| formula | symmetry | system | theory | remark | result |
|---|---|---|---|---|---|
| C4Hf5N2Ta | No. 164 | Na_Hf (site 3 of 3), 1 in 15 | DFT (PBEsol) | - | density of states within about 0.4 eV of the Fermi level 0.194 states/eV per atom |
| CCuNb2 | No. 194 | V_C^×, 32-atom cell | DFT (PBEsol) | - | density of states within about 0.4 eV of the Fermi level 0.683 states/eV per atom |
| Ba4I4Po | No. 12 | - | r2SCAN+SOC | - | density of states within about 0.4 eV of the Fermi level 0.460 states/eV per atom |
| Ga6HfV6 | No. 71 | Ga_V^× (site 1 of 2), 26-atom cell | DFT (PBEsol) | doubtful: it relaxed to a cell whose proportions differ from the given one's by over 8% | density of states within about 0.4 eV of the Fermi level 0.764 states/eV per atom |
| CuGa5 | No. 140 | Ni_Cu, 1 in 4 | r2SCAN meta-GGA | - | density of states within about 0.4 eV of the Fermi level 0.257 states/eV per atom |
| Cd15NaO16 | No. 229 | - | DFT-LDA | - | density of states within about 0.4 eV of the Fermi level 0.439 states/eV per atom |
| CdI2-type HfTe2 | - | Sn_Te, 1 in 18 | r2SCAN+rVV10 | - | density of states within about 0.4 eV of the Fermi level 0.306 states/eV per atom |
| Ca6Mg2O | No. 225 | P_O, 1 in 4 | DFT-LDA | - | density of states within about 0.4 eV of the Fermi level 0.841 states/eV per atom |
| La2O6VZn | No. 148 | Cu_Zn, 1 in 4 | DFT (PBEsol) | - | density of states within about 0.4 eV of the Fermi level 0.368 states/eV per atom; spin polarisation near the Fermi level 85.76 %; net spin moment of the cell 3 μB; largest spin moment on one atom 0.697 μB |
| Ga8Mg2Pd | No. 123 | - | HSEsol | - | density of states within about 0.4 eV of the Fermi level 0.307 states/eV per atom |
| CGaNbTi | No. 187 | Ti_Nb^×, 32-atom cell | r2SCAN+SOC | - | density of states within about 0.4 eV of the Fermi level 0.313 states/eV per atom |
| Ag2HgLa4Sn | No. 47 | - | r2SCAN meta-GGA | - | density of states within about 0.4 eV of the Fermi level 0.907 states/eV per atom |